compound; space group; system; theory; remark; result
Ti₃Hf₂C₂N₃; R3m; chlorine at the nitrogen position (site 1 of 3), 16.7% Cl doping; r2SCAN+SOC; -; density of states within about 0.4 eV of the Fermi energy 0.392 states/eV per atom
Zr₃TaC₄; Pm3̄m; -; DFT (PBEsol); -; "density of states within about 0.4 eV of the Fermi energy 0.221 states/eV per atom; Voigt–Reuss–Hill shear modulus 190.7 GPa; Young's modulus (Voigt–Reuss–Hill average) 460.5 GPa; Poisson's ratio νH in the Hill approximation 0.208; longitudinal sound velocity vl (polycrystalline) 7.778 km s⁻¹; vt (polycrystal) 4.725 km s⁻¹"
2H-TaSe₂; P6₃/mmc; neutral vacant selenium site, supercell of 24 atoms; r2SCAN+D3(BJ); doubtful; density of states within about 0.4 eV of the Fermi energy 0.442 states/eV per atom
Cu₂ZnPbS₄; I4̄; -; TPSS; doubtful: the average over energy may be far from the value at the Fermi level itself, and can even change the other way; density of states within about 0.4 eV of the Fermi energy 0.340 states/eV per atom
HfTi₂Nb₃N₆; C2/m; -; PW91; -; density of states within about 0.4 eV of the Fermi energy 0.425 states/eV per atom
CaTaFe₄; F4̄3m; titanium at the tantalum position, 1-in-4 replacement; DFT (PBEsol); doubtful; "density of states within about 0.4 eV of the Fermi energy 0.829 states/eV per atom; spin polarization P close to the Fermi level -0.78 %; net spin magnetisation per cell 22.35 Bohr magnetons; highest spin moment of any atom 1.691 Bohr magnetons"
HfTi₂N₃; P3̄m1; neutral antisite hafnium on the titanium sublattice, supercell of 24 atoms; LAK; -; density of states within about 0.4 eV of the Fermi energy 0.352 states/eV per atom
Pt2B; P63/mmc; Ir substituting for Pt, 25% Ir; DFT (r2SCAN); -; density of states within about 0.4 eV of the Fermi energy 0.474 states/eV per atom